Calculated properties

AuCu [I41/amd] by r2SCAN+rVV10 (remark: doubtful: it includes the strain energy of another functional's geometry) => formation energy -0.04 eV/atom [experimental value: AuCu (AuCu I, P4/mmm): formation enthalpy = -17.9 kJ/mol (298 K)]
ScTa₃Nb₄ intermetallic [#123] by PET-OMat-S (machine-learned potential) => formation energy 0.09 eV/atom
rubidium technetium fluoride RbTcF₆ [#225] by AM05 => bulk modulus 11 GPa
WRh₂ intermetallic [#63] by mBEEF => volume 14.0 Å³/atom
barium lutetium sulfide BaLu₂S₄ [#227] by GGA-PBEsol => static dielectric constant 13.6
Au₂Ni₃Sn₂ intermetallic [#166] by GGA-PBEsol => elastic constant C33 217.9 GPa, elastic constant C44 29.07 GPa, Poisson's ratio (Hill average) 0.383, longitudinal speed of sound in a polycrystal 4.024 km/s, transverse speed of sound in a polycrystal 1.750 km/s, elastic Debye temperature 236.4 K
calcium aluminum fluoride Ca₂AlF₈ [#12] by SevenNet-0 (machine-learned potential) => formation energy -3.38 eV/atom
ordered Ba₀.₅Ca₀.₅F₂ [#141] by DFT-LDA => volume 15.3 Å³/atom
BaIr₂BP [#107] by GGA-PBEsol (remark: without LO-TO splitting) => highest zone-center phonon 509 cm-1
antiperovskite La₃AlC by PBEsol+SOC => density of states within about 0.2 eV of the Fermi level 0.784 states/eV per atom
ordered In₀.₅Al₀.₅Se [#12] by PET-OMAD-S (machine-learned potential) => bulk modulus 22 GPa
SbOBr [P4/nmm] by OFR2 (remark: doubtful: it includes the strain energy of another functional's geometry) => formation energy -1.13 eV/atom
ordered In₀.₂Al₀.₈P [#44] by GGA-PBEsol => longitudinal speed of sound in a polycrystal 6.890 km/s, transverse speed of sound in a polycrystal 3.813 km/s, elastic Debye temperature 456.0 K
Hf2AlSiGe [Imm2] by r²SCAN => lattice constant a 3.836 Å, lattice constant b 7.775 Å, lattice constant c 5.735 Å, density 9.409 g/cm³, mean distance to the nearest neighbour 2.586 Å
CaAuSb [P63mc], +1.2% uniaxial strain along [1-100] by sX-LDA => calculated band gap 0.00 eV
Hf2TiSb [P4/mmm] by HSE => calculated band gap 0.00 eV
tantalum hafnium molybdenum phosphide Ta₂HfMoP₄ [#156], fixed Ta₂NbMoP₄ cell by GGA-PBEsol (remark: doubtful) => resistivity at 300 K 44.4 μΩ cm
zirconium diselenide (ZrSe₂) [#166], fixed ZrS₂ cell by HSE06+D3(BJ) => density of states within about 0.2 eV of the Fermi level 0.056 states/eV per atom
V7Pt [Im-3m] by DFT-LDA => volume 12.7 Å³/atom
YNi₂Zn₃ intermetallic [#191] by PBEsol+DMFT => largest lasting moment of a d shell in the paramagnet 0.047 μB, largest instantaneous moment of a d shell 0.945 μB, mass enhancement of the quasiparticles 1.144
Ta₂NiIrPt₂Zn₂ [#21], +1.6% isotropic strain within the (001) plane by HSE => lowest optical phonon at the zone centre (negative if imaginary) 62.75 cm⁻¹
lithium gallium iodide Li₃GaI₄ [#139] by DFT-LDA => electron effective mass 0.20 m_e
LaPt2Al2B [P4/mmm] by GGA-PBEsol => volume 17.3 Å³/atom
Nb₃TiCN₂ [#71] by GGA-PBEsol => density of states within about 0.2 eV of the Fermi level 0.496 states/eV per atom, shear modulus (Hill average) 148.5 GPa, Young's modulus (Hill average) 376.1 GPa, Poisson's ratio (Hill average) 0.266, longitudinal speed of sound in a polycrystal 7.912 km/s, transverse speed of sound in a polycrystal 4.468 km/s
niobium monosulfide (NbS) [#221] by GGA-PBEsol (remark: without LO-TO splitting) => highest zone-center phonon 399 cm-1
yttrium ruthenium gallium boride YRu₂Ga₂B [#123] by GGA-PBEsol => lowest optical phonon at the zone centre (negative if imaginary) 76.95 cm⁻¹, resistivity from phonons at 300 K (in the basal plane) 28.69 μΩ cm, resistivity from phonons at 300 K (along c) 28.18 μΩ cm, electron-phonon coupling constant λ 0.264, electrons' mean free path at 300 K 8.164 nm
PdAu2Zn [I-4m2] by BEEF-vdW => calculated band gap 0.00 eV
FrCsPb2F6 [Fm-3m] by HSE => lowest optical phonon at the zone centre (negative if imaginary) -52.72 cm⁻¹
Pd₈Zn intermetallic [#139] by HSE => density of states within about 0.2 eV of the Fermi level 0.761 states/eV per atom
Bi₂InO₄F [#12] by GGA-PBEsol => transverse speed of sound in a polycrystal 1.727 km/s, elastic Debye temperature 241.4 K
CsLaIn2Br6 [R3] by WC => formation energy -1.63 eV/atom
Cs₃Ag₂Cl₂Br₃ [#139] by r2SCAN+D4 => formation energy -1.57 eV/atom